Q: What does AFQMC on cohesion (against r²SCAN+rVV10) give for BeLiP [P4/nmm, no. 129]?
A: The cohesive energy correction ΔE_coh from AFQMC is -0.11 eV/atom.

Task: estimate the r²SCAN+U result for F8MoTl [I-4m2, no. 119].
Answer: formation energy -2.34 eV/atom

Q: What does DFT (r2SCAN) give for BaCe2O6Sr [R3, no. 146]?
A: The bulk modulus B is 93 GPa.

Q: What does r²SCAN+rVV10 give for BaBe2As2 [I4/mmm]?
A: The net magnetization is 0.00 μB per atom.